Calculated properties

Q: What does DFT (r2SCAN) give for RbScTi₂O₆ (I4̄2m) (at 5 GPa)?
A: The CBM effective mass is 1.36 m₀.

Task: estimate the PBEsol0 result for PbCdSeTe (R3m) (under uniaxial strain of -1.6% in the [0001] direction).
Answer: calculated direct band gap 1.780 eV

Q: What does DFT-PBE give for PdPt2Ni (Pmmm) (on the lattice of CoPt2Ni)?
A: The net spin moment is 0.33 μB/atom.

Task: estimate the PET-OMat-S (machine-learned potential) result for ordered Hf₀.₂₅Zr₀.₇₅O₂ (P4̄2m) (+2% isotropic strain within the (001) plane).
Answer: V/N 11.8 Å³/atom

Task: estimate the DFT (LDA) result for BiSbSe₂Te (R3m) (+0.75% isotropic strain within the (0001) plane).
Answer: strain energy 0.834 meV atom⁻¹ and average in-plane stress (tensile positive) 0.629 GPa

Q: What does BLYP give for Pd₃Cu₃Si₂ (Pmmm)?
A: The E_f is -0.13 eV per atom.

Task: estimate the LDA+SOC result for NaCl-type scandium monosulphide.
Answer: density of electronic states g(E) within roughly 0.2 eV on either side of the Fermi level 0.488 states/eV per atom and avg. Fermi velocity vF 7.663 10⁵ m/s

Task: estimate the GFN1-xTB (tight binding) result for ZrSi5N8 (I-4) (+1.5% biaxial strain in the (001) plane, other dimensions held) (remark: doubtful).
Answer: orientationally averaged effective hole mass (harmonic average) 3.206 m₀